| crystal | space group | system | theory | remark | result |
|---|---|---|---|---|---|
| gaseous GeCl(OEt)⁺ | - | doublet, cation of: chloro(ethoxo)germanium | ωB97X-D3(BJ) | - | ZPVE 1.953 eV |
| gas-phase ion-pair formation e⁻ + Ni(EtCp)F → Ni(EtCp)⁺ + F⁻ + e⁻ | - | - | ωB97M-V//ωB97X-D3(BJ) | not checked against measurements; a ground state's spin is unsure | thermodynamic energy threshold E<sub>thr</sub> at 0 K 8.52 eV |
| Rh/Rh(111) | - | supercell area of 1.01 nm² | RPBE//rev-vdW-DF2 | not checked against measurements | average formation energy per adsorbed species at 1.0 per square nanometre, referred to solid rhodium 1.36 eV; average formation energy per adsorbed species at 15.9 per square nanometre, referred to solid rhodium -0.01 eV |
| gas-phase reaction MoF6 + Si(OH)(NH2)3 → Mo(OSi(NH2)3)F5 + HF | - | second reactant: a molecular model of a silanol on nitride; surface modeled: silicon nitride | ωB97X-D3(BJ) | - | r_Mo–O (new bond in product 1) 1.77 Å; Mayer's bond order for the new molybdenum-oxygen bond in the first-listed product 1.20; charge on Mo in the first product from Hirshfeld population analysis 1.10 e; H-F bond length in the second product (bond formed by the reaction) 0.93 Å; Mayer bond order (MBO) of the newly formed H–F bond in the second product 0.97 |
| diamond cubic silicon | - | interstitial niobium, charge +1, spin 1, about C3v symmetry, nucleus: Si with 4 Si at 2.33 to 2.44 Å and 1 Nb at 2.49 Å, 2.49 Å from the atom with the most spin, mean of 3 alike | PBEsol on HSE06 geometries | sensitive to the k-mesh | Voronoi spin population of the atom 0.048 electrons |
| decomposition step of surface-bound cyclic CH(SiCl<sub>2</sub>)CHCHCHCH to cyclic CH(SiCl)CHCHCHCH plus adsorbed Cl on Ni/Si-terminated NiSi(111) | - | - | optB88-vdW//rev-vdW-DF2 | not checked against measurements | reaction energy for separately adsorbed reactants and products -0.27 eV |
| interstitial H at the coincidence interface of C54 TiSi2(001) with Si-terminated 3C-SiC(111) | - | one solute atom per 0.59 nm², matched at 3:7 surface cells, rotated by 10.7°, SiC strained by 1.6% and 1%, with a the shortest axis and c the longest | RPBE | not checked against measurements; an idealized interface, with no sites tried inside the SiC | interstitial segregation energy from bulk TiSi<sub>2</sub> at the lowest-energy segregation site (negative if exothermic) -0.30 eV |
| Hf(NH)Cl adsorbed on Hf/N-terminated HfN(100) | - | - | RPBE//rev-vdW-DF2 | the same calculation in rev-vdW-DF2 missed its lab check | formation energy relative to Hf(s), HCl(g), NH<sub>3</sub>(g) and H<sub>2</sub>(g) -2.48 eV |
| the Σ21 (4-21)[11-2] symmetric tilt grain boundary in rock-salt TiC | - | - | DFT-PBEsol | not checked against measurements | grain boundary energy 2.566 J/m2 |
| amorphous InGaZn<sub>4</sub>O<sub>7</sub> with an amorphous Al<sub>2</sub>O<sub>3</sub> overlayer | - | O atom (bonded to 2 Al at 1.80 to 1.88 Å and 1 Zn at 1.90 Å; 2.8 Å from the defect's centre; 0.1 Å into the amorphous InGaZn4O7 from the interface) at C on O's site with added H (charge +4; spin moment 1 μB; 1.6 Å into the amorphous InGaZn4O7 from the interface) in a stack | PBEsol ΔSCF on HSE06 geometries | atoms' shifts narrowly missed their lab check; one small model of the interface; includes a wider rearrangement of the stack; a lower structure may be missing | initial-state O 1s binding energy shift relative to the same atom in the defect-free structure 0.64 eV; contribution of final-state screening to the oxygen 1s XPS shift compared with the same atom without the defect -0.18 eV |
| free-standing (0001) film of 10 cation layers cut from layered hexagonal (P63/mmc) GaN | - | indices based on a 3.3 × 3.3 × 4.7 Å unit cell, bare surfaces | r2SCAN+rVV10 | not checked against measurements | surface stress component parallel to the 3.31 Å lattice vector (positive = tensile) 2.10 N/m; surface stress f<sub>⊥</sub> (perpendicular to the 3.31 Å cell edge, positive for tension) 2.11 N/m; absolute shear surface stress along the 3.31 Å lattice vector 0.01 N/m |
| Ti solute atom at the [001] symmetric tilt Σ5 (310) grain boundary in face-centred cubic Cu | - | solute at the Cu site with the most free volume, 1 atom per 0.81 nm² | DFT-r2SCAN | this method missed its lab check | energy of the segregated solute minus that of the solute on a substitutional site in bulk Cu -0.82 eV |
| Tl<sub>5</sub>Y<sub>3</sub> | Cmcm | r2SCAN-optimized geometry with lattice parameters b < a < c | DFT-r2SCAN | - | ⟨v<sub>F</sub>⟩ 5.02 ×10⁵ m/s |
| low-density amorphous structure of InGaZnO<sub>4</sub> at 5.53 grams per cubic centimetre | - | Zn atom (bonded to 4 O; 3.31 Å from the defect) at an O vacancy holding one H (charge +1; as H on metal; the missing O was bonded to 3 In and 1 Zn; nearest metals In at 1.8 Å, In at 2.5 Å, In at 2.8 Å, In at 2.9 Å and Zn at 3.0 Å) | LAK on r2SCAN geometries | such values missed their lab check; a learned potential made the glass | C_Q(⁶⁷Zn) -25.6 MHz |
| amorphous HfAl<sub>2</sub>O<sub>5</sub> network | - | reaction Al-O + H2O → Al-OH + H-O of one molecule with one Al-O bond, attack on the Al of one AlO4 unit, at a 1.73 Å bond selected for a low-lying TS and product, leaving O shared by 3 Al at 116° and 125° to that bond | PBE0-D3(BJ) on r2SCAN+rVV10 geometries | a learned potential made the glass | calculated electronic gap of the cell at k = 0 before the gas molecule enters 6.58 eV; calculated Γ-point band gap of the supercell in the pre-reaction complex 6.44 eV |
| Ge<sub>4</sub>Se<sub>3</sub>S | P-1 | interstitial arsenic, atomically ordered alloy, growth limit most favourable to defect formation, arsenic chemical potential of -0.16 eV measured from the element | r2SCAN+rVV10 with HSE06 band edges | a lower state may be missing; not checked against measurements | energy of formation for net charge +3 with the electron chemical potential at the VBM 1.45 eV; energy of formation for net charge +2 with the electron chemical potential at the VBM 1.60 eV; energy of formation for net charge +1 with the electron chemical potential at the VBM 1.75 eV; energy of formation for net charge 0 with the electron chemical potential at the VBM 2.14 eV; energy of formation for net charge -1 with the electron chemical potential at the VBM 2.21 eV; energy of formation for net charge -3 with the electron chemical potential at the VBM 5.88 eV |
| gas-phase reaction ReCp(CO)2(PEt3) → ReCp(CO)2 + PEt3 | - | - | PBE0-D3(BJ) | - | reactant Re-P distance to the leaving group 2.323 Å; Wiberg-Mayer bond order to the leaving group (total) 0.73; relaxed force constant of the cleaved bond, before cleavage 231 N/m; Q<sub>Bader</sub>(L), L = leaving ligand, reactant geometry 0.22 e; D<sub>e</sub> (frozen fragment geometries) 338 kJ mol⁻¹ |
| short-circuited metal-ferroelectric-metal stack of orthorhombic Pca2_1 HfO<sub>2</sub>(001) with SrO-terminated SrVO<sub>3</sub>(001) on both sides | - | 8 cation planes thick, cubic perovskite SrVO3 strained to fit the film, abrupt single-domain model, polarization counted from cubic fluorite | r2SCAN+rVV10 | not checked against measurements; the electrode is strained by up to 7.2%; sensitive to spin | electric displacement field (D) at the film midplane 63.7 μC cm⁻² |
| RuO4 adsorbed on amorphous Si2N2O with 1.7 NH2, 3.4 OH and 3.4 NH per nm² | - | coverage 0.85 per nm², intact | rev-vdW-DF2//r2SCAN+rVV10 | not checked against measurements; the gap nearly closes, so it's sensitive to the cell and method; one small patch, and a learned potential made the glass; the surface is metastable, as it has a lower form; at best metastable, as a reacted form is lower in r2SCAN+rVV10 | adsorption energy, negative when adsorption is favourable -0.41 eV |
| bond scission of adsorbed CH<sub>2</sub>CH(CH<sub>2</sub>)O that gives CH<sub>2</sub>CHCH<sub>2</sub>* and O* on molybdenum (321) | - | - | harmonic transition-state theory on optB88-vdW//rev-vdW-DF2 | the same calculation in rev-vdW-DF2 missed its lab check on barriers | decadic logarithm of the forward rate coefficient in s⁻¹ at 200 °C 11.6; decadic logarithm of the forward rate coefficient in s⁻¹ at 300 °C 11.9; decadic logarithm of the forward rate coefficient in s⁻¹ at 400 °C 12.1; log₁₀(k_−1/s⁻¹), reverse step, per site with θ = 1 for each reacting adsorbate, T = 300 °C -3.7 |
| Al–Cl bond cleavage in Al(CH<sub>3</sub>CH(CH<sub>2</sub>)CH<sub>3</sub>)2Cl* to give Al(CH<sub>3</sub>CH(CH<sub>2</sub>)CH<sub>3</sub>)2* and Cl* on the Al-terminated (100) surface of RuAl | - | - | harmonic transition-state theory on RPBE//rev-vdW-DF2 | - | decadic logarithm of the forward rate coefficient in s⁻¹ at 200 °C 9.1; decadic logarithm of the forward rate coefficient in s⁻¹ at 300 °C 9.8; decadic logarithm of the forward rate coefficient in s⁻¹ at 400 °C 10.3; log₁₀(k_−1/s⁻¹), reverse step, per site with θ = 1 for each reacting adsorbate, T = 300 °C 11.2; reactive sticking coefficient at 300 °C (log10) -5.5 |
| *SiBr<sub>3</sub> → *SiBr<sub>2</sub> + *Br on t-MoSi<sub>2</sub>(112) (tetragonal phase, Si-terminated) | - | - | rev-vdW-DF2 | the saddle has no imaginary mode on a rigid slab; the saddle is mainly another motion than the bond's breaking | transition-state Br–Si bond length for the bond being broken 2.42 Å; Q<sub>ads</sub>^TS (Bader, net) -0.42 e; ZPE correction to E<sub>a</sub>,fwd -0.02 eV |
| gaseous ZnEt(OEt)⁻ | - | doublet, anion of: ethoxo(ethyl)zinc | ωB97X-D3(BJ) | the ion is at best metastable | ZPVE 3.597 eV |
| YF<sub>3</sub> (bulk) | Pnma | etch reaction YF3(s) + H2(g) → YHF2(g) + HF(g) | r2SCAN+rVV10 | - | overall reaction energy per atom removed 7.22 eV |